Calculated properties

HSE06 hybrid DFT run on (110)-oriented cubic LiLuNiGe surface in F-43m, 8.7 Å thick finished: calculated VBM–CBM gap = 0.00 eV
HSE06 hybrid DFT run on CoPt3, (111) film, about 11 Å thick, with Fe for the outermost Co finished: calculated VBM–CBM gap = 0.00 eV
HSE06 hybrid DFT run on triclinic InGaB2As4 in P1 finished: calculated VBM–CBM gap = 0.82 eV
vdW-DF-C09 run on monoclinic Ba5CaO6 in C2/m finished: calculated VBM–CBM gap = 2.00 eV
r2SCAN meta-GGA run on V2MoMn, (110)-oriented slab, about 8 Å thick, with iron in place of the outermost manganese (remark: doubtful) finished: calculated VBM–CBM gap = 0.00 eV
HSE06 hybrid DFT run on (10-11)-oriented rhombohedral Ta7Rh6 surface in R-3m, 4.4 Å thick finished: calculated VBM–CBM gap = 0.00 eV
HSE06 hybrid DFT run on (010)-oriented monoclinic CaAl2O4 surface in P21/m, 7.5 Å thick finished: calculated VBM–CBM gap = 5.31 eV
rMS-RPBEl run on tetragonal Al2CS in I-42d finished: calculated VBM–CBM gap = 1.89 eV
HISS run on Hf3CoNi2Al3 in P-62m finished: calculated VBM–CBM gap = 0.00 eV
r2SCAN meta-GGA run on monoclinic VNi2Te3 in P21/m, nanosheet, N = 2 layers finished: calculated VBM–CBM gap = 0.00 eV
HSE06 hybrid DFT run on Mo3N2 in R-3m finished: calculated VBM–CBM gap = 0.00 eV
HSE06 hybrid DFT run on (010)-oriented orthorhombic Hf2N surface in Pnnm, 10.9 Å thick finished: calculated VBM–CBM gap = 0.00 eV
HSE06 hybrid DFT run on Ni5O8 in C2/m, (100) surface, 9.0 Å film (remark: not the ground state) finished: calculated VBM–CBM gap = 2.12 eV
HSEsol run on (11-20)-oriented hexagonal RbNiBr3 surface in P63/mmc, 10.9 Å thick (remark: not the ground state) finished: calculated VBM–CBM gap = 2.79 eV
HSE06+D3(BJ) run on monoclinic Mo2VSe5Te in Cm, nanosheet, N = 2 layers (remark: doubtful) finished: calculated VBM–CBM gap = 0.33 eV
HSE06 hybrid DFT run on (11-20)-oriented trigonal In4P2AsSb surface in P3m1, 8.6 Å thick finished: calculated VBM–CBM gap = 1.69 eV